Relaxed structures from a DFT study of these cases:
- an O vacancy with added H near the interface of monoclinic HfO2(001) on amorphous SiO2
- an O vacancy near the interface of monoclinic HfO2(001) on amorphous SiO2

They can include metastable forms and reference structures, such as a clean host or a free molecule. Learned potentials proposed many of the starting structures, and made any amorphous part.

A periodic cell (HHf50O177Si39, charge +1), relaxed in r2SCAN:
267
Lattice="11.4649 0 0 0.1224 11.5557 0 0 0 26.6217" pbc="T T T"
O 0.526 4.076 0.05
O 10.479 1.832 0.101
O 2.88 8.641 0.085
O 7.933 8.835 0.118
O 3.438 11.314 0.094
O 1.182 6.728 0.211
O 6.133 4.159 0.304
O 2.771 2.29 0.514
O 9.635 5.292 0.537
O 0.585 9.301 0.509
O 7.444 0.248 0.626
O 5.471 7.006 0.748
Hf 5.671 11.395 0.67
Hf 3.559 6.779 0.919
Hf 9.991 9.012 0.971
Hf 0.77 2.228 1.214
Hf 7.744 4.493 1.237
Hf 9.116 0.784 1.398
Hf 4.706 3.19 1.378
Hf 2.394 10.09 1.546
Hf 0.126 5.581 1.578
Hf 6.821 7.992 1.682
O 1.177 0.306 1.779
O 8.292 2.687 1.813
O 3.595 4.907 1.752
O 5.839 9.726 1.893
O 10.629 7.355 2.013
O 5.462 1.45 2.371
O 10.119 10.69 2.406
O 0.902 3.77 2.54
O 7.74 6.164 2.47
O 3.277 8.345 2.57
O 10.804 1.745 2.741
O 8.608 8.669 2.736
O 6.282 4.027 2.825
O 3.839 10.961 2.785
O 1.645 6.266 2.852
O 3.527 2.853 3.225
O 10.313 5.112 3.233
O 8.132 0.557 3.292
O 1.232 9.729 3.278
O 5.88 7.58 3.506
Hf 7.128 2.292 3.675
Hf 2.613 4.62 3.694
Hf 9.49 6.967 3.711
Hf 4.823 9.347 3.746
Hf 0.321 11.552 3.651
Hf 3.96 1.053 4.017
Hf 10.856 3.354 4.14
Hf 1.763 7.931 4.132
Hf 8.656 10.303 4.1
Hf 6.309 5.687 4.172
O 1.921 0.787 4.411
O 8.848 3.028 4.511
O 4.31 5.396 4.488
O 6.641 10.038 4.463
O 11.217 7.549 4.59
O 5.853 1.308 5.046
O 1.296 3.641 5.097
O 8.211 5.928 5.126
O 10.534 10.549 5.06
O 3.638 8.248 5.172
O 11.133 1.471 5.349
O 6.59 3.775 5.384
O 2.055 6.083 5.449
O 8.938 8.386 5.392
O 4.355 10.725 5.355
O 3.577 2.055 5.89
O 1.354 8.985 5.934
O 10.49 4.394 5.955
O 8.265 11.297 5.95
O 5.952 6.577 6.077
Hf 1.579 1.742 6.274
Hf 8.48 4.037 6.327
Hf 10.844 8.631 6.346
Hf 6.263 10.963 6.297
Hf 3.923 6.358 6.387
Hf 9.884 0.428 6.72
Hf 5.299 2.739 6.696
Hf 3.1 9.663 6.744
Hf 0.758 5.069 6.783
Hf 7.698 7.343 6.788
O 4.352 4.528 7.146
O 6.684 9.106 7.085
O 2.131 11.457 7.058
O 8.953 2.24 7.167
O 11.328 6.877 7.279
O 6.196 1.05 7.689
O 1.631 3.367 7.705
O 10.862 10.285 7.668
O 8.572 5.631 7.782
O 3.99 7.963 7.786
O 4.769 10.532 7.944
O 0.081 1.297 7.961
O 6.992 3.609 7.981
O 2.447 5.91 8.094
O 9.342 8.186 8.055
O 4.244 2.427 8.509
O 1.991 9.308 8.531
O 8.827 0.105 8.559
O 11.094 4.707 8.613
O 6.681 7.037 8.727
Hf 7.856 1.857 8.944
Hf 5.683 8.821 8.931
Hf 1.091 11.145 8.894
Hf 3.309 4.185 8.972
Hf 10.229 6.525 9.076
Hf 4.686 0.613 9.307
Hf 7.101 5.144 9.349
Hf 0.096 2.892 9.351
Hf 2.487 7.585 9.442
Hf 9.403 9.848 9.356
O 2.691 0.278 9.699
O 7.395 9.608 9.663
O 9.574 2.445 9.901
O 5.106 4.971 9.851
O 0.556 7.029 9.974
O 11.299 10.135 10.23
O 6.533 0.843 10.345
O 1.922 3.236 10.278
O 4.456 7.724 10.409
O 8.83 5.49 10.495
O 5.124 10.223 10.522
O 0.449 1.03 10.574
O 7.264 3.326 10.567
O 2.857 5.583 10.723
O 9.751 7.945 10.739
O 4.239 1.774 11.009
O 2.141 8.796 11.145
O 11.122 3.942 11.21
O 8.995 10.895 11.163
Hf 2.324 1.256 11.573
Hf 9.094 3.58 11.622
Hf 4.64 5.981 11.568
H 6.674 6.083 11.559
Hf 7.071 10.419 11.596
Hf 0.164 8.274 11.725
Hf 1.355 4.643 11.939
Hf 10.766 11.536 11.857
Hf 5.986 2.13 11.968
Hf 3.898 9.47 11.95
O 7.42 8.581 12.16
Hf 8.542 7.005 12.33
O 3.069 11.15 12.319
O 4.991 3.994 12.522
O 1.475 6.822 12.621
O 11.02 9.827 12.736
O 9.645 1.673 12.796
O 2.476 3.058 12.785
O 7.286 0.556 12.904
O 3.991 7.611 13.007
O 0.746 0.666 13.145
O 7.573 3.003 13.087
O 9.283 4.942 13.104
O 10.517 7.034 13.148
O 5.519 10.322 13.121
O 4.88 1.375 13.51
Si 3.739 3.741 13.549
O 3.243 5.341 13.507
Si 8.256 1.636 13.672
O 0.41 4.719 13.654
Si 2.685 6.884 13.675
Si 10.541 5.546 13.963
Si 5.229 11.494 14.244
O 8.158 7.005 14.311
O 1.623 9.819 14.276
Si 0.901 11.315 14.48
O 3.909 3.297 15.035
O 2.279 7.416 15.13
O 4 10.882 15.087
O 10.849 11.091 15.06
O 8.223 1.62 15.293
O 6.194 0.126 15.425
O 8.956 9.215 15.506
O 10.388 5.383 15.559
Si 1.588 8.826 15.579
O 1.639 0.431 15.689
Si 8.272 7.739 15.732
O 11.495 8.681 15.947
Si 10.35 9.851 15.999
Si 6.907 1.302 16.254
Si 2.985 11.096 16.307
O 6.008 2.658 16.442
O 6.799 7.857 16.359
Si 4.614 3.491 16.473
O 4.74 5.095 16.661
O 2.42 9.613 16.728
O 9.109 7.011 16.949
Si 10.284 5.911 17.09
O 3.535 2.943 17.529
O 0.223 6.579 17.541
O 10.226 10.398 17.493
O 3.516 0.302 17.556
O 4.611 7.643 17.598
O 7.229 0.731 17.73
Si 6.113 8.271 17.751
Si 4.241 6.08 17.866
O 6.331 9.856 17.881
O 2.667 5.949 18.119
O 10.015 4.768 18.247
Si 3.116 1.646 18.385
O 1.536 1.608 18.689
Si 7.042 11.031 18.739
Si 1.258 6.376 18.766
O 5.071 5.554 19.149
O 6.697 7.62 19.131
Si 10.074 10.582 19.082
O 8.478 10.633 19.4
O 10.734 0.37 19.502
O 1.415 7.734 19.609
O 4.011 1.708 19.71
Si 10.74 4.404 19.692
O 0.677 5.216 19.728
Si 0.407 1.457 19.851
O 11.073 2.85 19.921
O 10.795 9.354 19.862
O 5.95 11.331 19.89
Si 6.182 6.358 20
O 7.429 5.406 20.324
Si 0.773 8.923 20.474
O 1.838 10.155 20.455
Si 4.847 0.758 20.708
O 9.837 4.833 20.968
O 1.202 1.027 21.221
O 5.449 6.759 21.403
O 5.888 1.674 21.524
Si 8.361 4.988 21.576
Si 2.208 11.255 21.604
O 3.817 11.55 21.592
O 5.236 4.149 21.967
O 0.572 8.483 22.028
O 7.774 3.576 22.18
Si 6.273 2.972 22.38
Si 5.034 5.662 22.52
O 8.312 6.178 22.703
O 1.711 10.613 23.033
O 3.544 5.791 23.072
Si 0.749 9.325 23.398
O 5.995 5.82 23.816
O 6.064 2.461 23.914
O 10.772 9.789 23.948
Si 7.388 6.585 23.988
O 10.123 0.684 24.326
O 7.109 8.147 24.263
O 11.235 2.974 24.411
O 1.701 4.683 24.36
Si 3.219 5.165 24.539
O 8.274 10.396 24.501
O 3.524 1.418 24.588
O 1.333 8.39 24.586
O 10.695 5.488 24.76
Si 9.805 10.748 24.797
Si 4.803 2.419 24.899
O 4.132 3.878 24.938
Si 0.326 4.35 25.059
Si 11.082 1.601 25.2
O 8.124 6.003 25.322
Si 7.268 9.397 25.294
O 1.116 1.06 25.678
O 3.461 6.225 25.681
O 5.935 10.184 25.719
Si 9.67 6.199 25.779
Si 2.751 1.083 25.975
O 10.129 7.709 26.013
Si 1.38 8.209 26.184
O 5.207 1.819 26.376
O 9.97 10.756 26.421

A periodic cell (HHf50O177Si39, net moment 1 μB), relaxed in r2SCAN:
267
Lattice="11.4649 0 0 0.1224 11.5557 0 0 0 26.6217" pbc="T T T"
O 0.516 4.072 0.047
O 10.474 1.827 0.097
O 2.87 8.636 0.085
O 7.923 8.831 0.112
O 3.432 11.309 0.086
O 1.167 6.721 0.198
O 6.129 4.154 0.291
O 2.76 2.284 0.505
O 9.626 5.289 0.527
O 0.574 9.296 0.506
O 7.438 0.241 0.621
Hf 5.662 11.394 0.679
O 5.451 7 0.755
Hf 3.539 6.772 0.932
Hf 9.98 9.009 0.972
Hf 0.762 2.221 1.216
Hf 7.736 4.488 1.232
Hf 9.106 0.782 1.4
Hf 4.704 3.186 1.378
Hf 2.387 10.086 1.549
Hf 0.117 5.575 1.578
O 3.583 4.893 1.737
Hf 6.809 7.986 1.682
O 1.17 0.301 1.771
O 8.287 2.683 1.803
O 5.828 9.72 1.882
O 10.618 7.349 2.001
O 5.455 1.44 2.36
O 10.111 10.683 2.396
O 0.894 3.764 2.534
O 7.73 6.158 2.458
O 3.271 8.34 2.566
O 10.796 1.738 2.737
O 8.599 8.665 2.726
O 6.272 4.018 2.811
O 1.647 6.263 2.831
O 3.833 10.957 2.776
O 3.524 2.849 3.22
O 10.306 5.107 3.223
O 8.126 0.556 3.286
O 1.225 9.725 3.272
O 5.88 7.582 3.504
Hf 7.119 2.289 3.678
Hf 2.601 4.613 3.695
Hf 9.48 6.964 3.71
Hf 4.815 9.345 3.749
Hf 0.312 11.548 3.655
Hf 3.947 1.047 4.02
Hf 10.847 3.348 4.145
Hf 1.756 7.924 4.134
Hf 8.648 10.3 4.102
Hf 6.299 5.68 4.168
O 1.91 0.78 4.401
O 6.633 10.045 4.445
O 8.839 3.02 4.502
O 4.298 5.4 4.462
O 11.209 7.542 4.579
O 5.844 1.308 5.037
O 1.29 3.635 5.088
O 8.204 5.927 5.11
O 10.53 10.548 5.053
O 3.629 8.244 5.163
O 11.128 1.468 5.346
O 4.347 10.72 5.347
O 6.581 3.773 5.365
O 2.043 6.078 5.431
O 8.933 8.388 5.374
O 3.564 2.038 5.88
O 10.478 4.391 5.942
O 1.344 8.973 5.927
O 8.258 11.296 5.942
O 5.941 6.562 6.062
Hf 1.568 1.733 6.284
Hf 8.467 4.03 6.328
Hf 10.833 8.622 6.348
Hf 6.252 10.965 6.294
Hf 3.909 6.347 6.384
Hf 9.878 0.423 6.731
Hf 5.285 2.737 6.7
Hf 0.743 5.064 6.787
Hf 7.685 7.342 6.777
Hf 3.088 9.646 6.754
O 2.12 11.443 7.049
O 4.318 4.511 7.109
O 6.674 9.11 7.054
O 8.96 2.241 7.162
O 11.314 6.873 7.272
O 6.188 1.037 7.684
O 1.598 3.354 7.693
O 10.854 10.271 7.663
O 8.569 5.629 7.761
O 3.986 7.944 7.775
O 4.757 10.527 7.934
O 0.074 1.279 7.963
O 6.979 3.584 7.95
O 9.328 8.182 8.037
O 2.426 5.9 8.075
O 4.216 2.411 8.486
O 1.995 9.291 8.535
O 8.825 0.107 8.556
O 11.075 4.704 8.601
O 6.673 7.053 8.674
Hf 7.849 1.864 8.947
Hf 5.677 8.835 8.92
Hf 1.093 11.13 8.9
Hf 3.288 4.187 8.985
Hf 10.21 6.526 9.085
Hf 4.677 0.616 9.305
Hf 7.082 5.162 9.323
Hf 0.081 2.892 9.358
Hf 9.4 9.836 9.358
Hf 2.497 7.543 9.471
O 7.387 9.623 9.64
O 2.686 0.275 9.691
O 5.093 4.89 9.748
O 9.565 2.449 9.904
O 0.546 7.016 9.969
O 11.295 10.136 10.225
O 6.527 0.858 10.343
O 1.909 3.231 10.272
O 4.474 7.761 10.382
O 8.796 5.508 10.506
O 5.123 10.239 10.518
O 0.448 1.026 10.576
O 7.26 3.336 10.554
O 2.896 5.588 10.708
O 9.74 7.953 10.713
O 4.229 1.786 10.99
O 2.136 8.783 11.144
O 11.118 3.972 11.193
O 8.992 10.894 11.155
Hf 4.887 5.997 11.467
Hf 2.326 1.253 11.578
Hf 9.084 3.621 11.615
Hf 7.057 10.438 11.582
Hf 0.151 8.252 11.723
Hf 1.383 4.66 11.927
Hf 3.901 9.437 11.945
Hf 10.763 11.532 11.855
Hf 5.965 2.158 11.965
O 7.391 8.593 12.13
H 6.719 6.038 12.293
O 3.07 11.133 12.3
Hf 8.483 7.01 12.376
O 4.956 4.013 12.52
O 1.486 6.806 12.602
O 11.019 9.821 12.732
O 9.647 1.671 12.788
O 2.48 3.056 12.776
O 7.287 0.549 12.899
O 4.007 7.587 12.995
O 0.75 0.683 13.141
O 7.567 3.001 13.076
O 9.267 4.937 13.139
O 10.526 7.013 13.117
O 5.523 10.295 13.123
O 4.887 1.336 13.476
Si 3.714 3.779 13.561
O 0.396 4.693 13.632
Si 8.256 1.635 13.651
O 3.133 5.298 13.696
Si 2.708 6.862 13.654
Si 10.552 5.544 13.951
Si 5.234 11.474 14.23
O 1.617 9.854 14.274
O 8.246 7.102 14.363
Si 0.908 11.346 14.479
O 3.96 3.215 15.008
O 2.27 7.448 15.094
O 4.005 10.876 15.085
O 10.854 11.129 15.059
O 8.223 1.619 15.278
O 6.19 0.123 15.422
O 10.418 5.417 15.561
Si 1.583 8.84 15.556
O 8.942 9.301 15.637
O 1.652 0.452 15.693
Si 8.315 7.791 15.794
O 11.488 8.71 15.941
Si 10.377 9.908 16.031
Si 6.916 1.294 16.241
Si 2.987 11.094 16.298
O 6.828 7.841 16.4
O 6.024 2.647 16.471
Si 4.617 3.463 16.451
O 4.725 5.07 16.64
O 2.411 9.617 16.721
O 9.158 7.047 16.996
Si 10.325 5.935 17.09
O 3.533 2.925 17.515
O 0.268 6.597 17.544
O 10.346 10.488 17.522
O 3.521 0.283 17.56
O 4.619 7.624 17.598
O 7.255 0.715 17.715
Si 6.113 8.267 17.766
Si 4.257 6.056 17.85
O 6.32 9.854 17.891
O 2.691 5.929 18.153
O 10.057 4.789 18.251
Si 3.126 1.631 18.378
O 1.548 1.587 18.707
Si 7.062 11.025 18.727
Si 1.289 6.398 18.777
O 5.108 5.529 19.122
Si 10.109 10.611 19.102
O 6.688 7.633 19.158
O 8.503 10.617 19.375
O 10.729 0.401 19.594
O 1.461 7.768 19.602
O 4.03 1.7 19.7
Si 10.764 4.433 19.703
O 0.685 5.27 19.765
Si 0.432 1.476 19.884
O 11.124 2.884 19.936
O 10.823 9.371 19.871
O 5.987 11.336 19.894
Si 6.182 6.35 19.998
O 7.435 5.41 20.331
Si 0.805 8.945 20.473
O 1.86 10.186 20.462
Si 4.873 0.761 20.701
O 9.842 4.837 20.975
O 1.24 1.056 21.251
O 5.426 6.744 21.39
O 5.913 1.682 21.515
O 3.726 0.002 21.599
Si 8.367 4.997 21.583
Si 2.237 11.274 21.619
O 5.229 4.142 21.967
O 0.606 8.494 22.024
O 7.775 3.59 22.196
Si 6.277 2.976 22.384
Si 5.024 5.655 22.518
O 8.314 6.193 22.702
O 1.735 10.622 23.042
O 3.536 5.789 23.074
Si 0.764 9.335 23.397
O 5.994 5.817 23.804
O 6.058 2.457 23.913
O 10.78 9.801 23.928
Si 7.381 6.591 23.986
O 10.112 0.685 24.321
O 7.089 8.15 24.259
O 11.229 2.97 24.408
O 1.693 4.681 24.358
Si 3.21 5.165 24.543
O 8.276 10.383 24.488
O 3.517 1.417 24.583
O 1.332 8.394 24.585
O 10.686 5.484 24.752
Si 9.804 10.743 24.789
Si 4.795 2.416 24.898
O 4.126 3.876 24.927
Si 0.317 4.347 25.059
Si 11.075 1.596 25.198
O 8.116 6.006 25.316
Si 7.26 9.4 25.293
O 1.108 1.049 25.663
O 3.452 6.224 25.683
O 5.93 10.193 25.71
Si 9.664 6.2 25.774
Si 2.742 1.077 25.97
O 10.119 7.711 25.999
Si 1.371 8.206 26.184
O 5.199 1.817 26.371
O 9.967 10.748 26.41

A periodic cell (HHf50O177Si39, net moment 1 μB), relaxed in r2SCAN:
267
Lattice="11.4649 0 0 0.1224 11.5557 0 0 0 26.6217" pbc="T T T"
O 0.526 4.07 0.04
O 10.479 1.83 0.091
O 2.873 8.629 0.087
O 7.928 8.838 0.116
O 3.434 11.304 0.078
O 1.16 6.72 0.19
O 6.125 4.149 0.281
O 2.764 2.279 0.499
O 9.645 5.282 0.54
O 0.578 9.299 0.5
O 7.439 0.242 0.616
Hf 5.663 11.396 0.682
O 5.45 6.994 0.761
Hf 3.537 6.767 0.947
Hf 9.986 9.01 0.971
Hf 0.766 2.221 1.21
Hf 7.734 4.488 1.218
Hf 9.11 0.782 1.392
Hf 4.707 3.181 1.371
Hf 2.394 10.086 1.543
Hf 0.126 5.573 1.576
O 3.589 4.883 1.737
Hf 6.814 7.98 1.678
O 1.176 0.301 1.763
O 8.289 2.684 1.788
O 5.838 9.716 1.88
O 10.625 7.348 1.995
O 5.461 1.438 2.351
O 10.117 10.682 2.39
O 0.903 3.761 2.532
O 7.739 6.154 2.452
O 3.281 8.344 2.564
O 10.801 1.738 2.728
O 8.606 8.661 2.721
O 6.278 4.018 2.8
O 1.671 6.266 2.812
O 3.846 10.959 2.766
O 3.536 2.845 3.225
O 10.328 5.111 3.232
O 8.133 0.555 3.278
O 1.235 9.725 3.266
O 5.887 7.576 3.501
Hf 0.322 11.548 3.645
Hf 7.124 2.289 3.669
Hf 2.607 4.608 3.692
Hf 9.486 6.961 3.704
Hf 4.824 9.341 3.742
Hf 3.957 1.042 4.02
Hf 10.853 3.343 4.143
Hf 1.763 7.921 4.125
Hf 8.656 10.297 4.091
Hf 6.306 5.676 4.163
O 1.92 0.78 4.395
O 6.644 10.03 4.441
O 8.844 3.03 4.484
O 4.307 5.394 4.458
O 11.218 7.546 4.56
O 5.852 1.304 5.023
O 10.54 10.54 5.04
O 1.299 3.625 5.092
O 8.212 5.917 5.107
O 3.639 8.235 5.159
O 11.136 1.458 5.329
O 4.358 10.713 5.339
O 6.584 3.767 5.357
O 2.045 6.067 5.41
O 8.94 8.376 5.37
O 3.575 2.023 5.896
O 1.352 8.956 5.918
O 8.271 11.282 5.929
O 10.486 4.367 5.952
O 5.949 6.56 6.058
Hf 1.573 1.728 6.28
Hf 8.47 4.033 6.32
Hf 10.841 8.608 6.339
Hf 6.266 10.946 6.287
Hf 3.912 6.342 6.372
Hf 9.899 0.403 6.706
Hf 5.3 2.729 6.698
Hf 3.095 9.638 6.745
Hf 0.752 5.06 6.785
Hf 7.694 7.333 6.779
O 2.121 11.431 7.027
O 8.965 2.22 7.118
O 4.335 4.508 7.11
O 6.696 9.102 7.076
O 11.289 6.847 7.239
O 6.196 1.025 7.649
O 10.87 10.258 7.644
O 1.618 3.347 7.707
O 8.574 5.623 7.76
O 3.998 7.934 7.774
O 0.086 1.28 7.948
O 6.991 3.578 7.942
O 4.768 10.503 7.923
O 2.427 5.907 8.031
O 9.332 8.179 8.038
O 8.837 0.079 8.53
O 4.26 2.414 8.526
O 2.003 9.287 8.508
O 11.114 4.709 8.63
O 6.672 7.031 8.681
Hf 7.901 1.853 8.892
Hf 5.667 8.8 8.934
Hf 1.083 11.107 8.873
Hf 3.296 4.196 8.966
Hf 10.204 6.518 9.084
Hf 4.691 0.584 9.275
Hf 7.056 5.156 9.336
Hf 0.137 2.894 9.375
Hf 9.387 9.819 9.36
Hf 2.499 7.533 9.458
O 2.693 0.249 9.66
O 7.39 9.554 9.693
O 5.074 4.89 9.788
O 9.608 2.468 9.867
O 0.522 7.102 9.901
O 6.587 0.819 10.244
O 11.269 10.127 10.206
O 1.998 3.171 10.303
O 4.469 7.712 10.405
O 0.443 0.998 10.546
O 7.302 3.292 10.507
O 8.807 5.471 10.5
O 5.129 10.218 10.504
O 2.821 5.594 10.624
O 9.709 7.928 10.734
O 4.31 1.606 11.056
O 2.125 8.823 11.1
O 8.969 10.928 11.147
O 11.217 3.917 11.248
Hf 2.307 1.206 11.528
Hf 9.182 3.657 11.591
Hf 4.759 5.921 11.584
Hf 7.051 10.449 11.584
Hf 0.137 8.245 11.703
Hf 6.12 2.179 11.781
Hf 10.752 11.527 11.838
Hf 3.859 9.456 11.916
Hf 1.552 4.597 12.032
O 7.466 8.694 12.294
O 3.025 11.137 12.344
O 5.015 3.855 12.443
H 6.617 6.188 12.362
Hf 8.465 7.036 12.449
O 1.473 6.843 12.55
O 11.007 9.82 12.708
O 9.643 1.658 12.782
O 2.544 2.889 12.833
O 7.216 0.66 12.867
O 7.606 3.068 13.026
O 3.979 7.734 13.032
O 0.709 0.659 13.137
O 9.344 4.936 13.136
O 5.468 10.515 13.074
O 10.519 7.052 13.171
O 3.287 5.359 13.287
Si 3.999 3.138 13.525
O 4.787 1.612 13.589
Si 8.253 1.702 13.63
Si 2.72 6.857 13.59
O 0.479 4.753 13.673
Si 10.603 5.569 13.968
Si 5.037 0.062 14.225
O 1.598 9.82 14.258
O 8.219 7.036 14.427
Si 0.849 11.296 14.459
O 10.794 11.065 15.03
O 3.9 3.507 15.052
O 2.248 7.378 15.06
O 3.933 11.036 15.061
O 8.208 1.679 15.255
O 6.142 0.248 15.379
Si 1.594 8.789 15.527
O 10.43 5.404 15.575
O 1.537 0.406 15.716
O 8.935 9.238 15.689
Si 8.295 7.737 15.853
O 11.505 8.682 15.957
Si 10.374 9.86 16.042
Si 6.901 1.384 16.223
Si 2.918 11.106 16.3
O 6.01 2.735 16.43
Si 4.612 3.572 16.484
O 6.813 7.815 16.468
O 2.456 9.58 16.668
O 4.793 5.147 16.776
O 9.135 6.985 17.047
Si 10.325 5.897 17.11
O 3.537 2.951 17.51
O 10.368 10.474 17.521
O 3.441 0.299 17.566
O 0.254 6.581 17.566
O 7.229 0.78 17.687
O 4.6 7.703 17.676
Si 6.105 8.319 17.811
Si 4.253 6.135 17.944
O 6.336 9.909 17.854
O 2.684 5.961 18.182
O 10.069 4.748 18.271
Si 3.101 1.669 18.374
O 1.528 1.669 18.718
Si 7.061 11.082 18.702
Si 1.272 6.404 18.801
Si 10.113 10.635 19.094
O 6.674 7.735 19.229
O 5.063 5.647 19.255
O 8.504 10.681 19.344
O 10.742 0.422 19.576
O 1.427 7.784 19.609
O 4.014 1.718 19.691
Si 10.763 4.437 19.738
O 0.687 5.27 19.791
Si 0.429 1.501 19.902
O 10.799 9.4 19.896
O 5.986 11.375 19.871
O 11.103 2.893 20.014
Si 6.188 6.45 20.081
O 7.442 5.492 20.36
Si 0.784 8.962 20.483
O 1.85 10.193 20.462
Si 4.864 0.785 20.689
O 9.838 4.878 20.995
O 1.246 1.06 21.256
O 5.893 1.718 21.5
O 5.481 6.824 21.502
O 3.729 0.007 21.585
Si 8.364 5.028 21.603
Si 2.241 11.277 21.618
O 5.235 4.189 21.97
O 0.597 8.504 22.031
O 7.769 3.607 22.178
Si 6.267 3.005 22.376
Si 5.036 5.687 22.566
O 8.313 6.189 22.757
O 1.745 10.624 23.043
O 3.539 5.816 23.094
Si 0.77 9.341 23.404
O 6.05 2.474 23.901
O 5.993 5.794 23.869
O 10.79 9.809 23.94
Si 7.373 6.581 24.035
O 10.107 0.689 24.319
O 1.681 4.701 24.345
O 7.081 8.143 24.284
O 11.237 2.968 24.4
O 8.279 10.377 24.485
O 3.517 1.411 24.574
Si 3.2 5.169 24.55
O 1.342 8.395 24.584
O 10.669 5.474 24.754
Si 9.804 10.747 24.791
Si 4.79 2.417 24.891
O 4.105 3.87 24.922
Si 0.314 4.348 25.054
Si 11.078 1.596 25.192
Si 7.261 9.404 25.3
O 8.107 6.004 25.37
O 1.11 1.044 25.656
O 3.446 6.213 25.701
O 5.931 10.197 25.711
Si 9.668 6.197 25.791
Si 2.744 1.072 25.963
O 10.12 7.71 25.997
Si 1.375 8.204 26.183
O 5.199 1.814 26.361
O 9.967 10.753 26.41
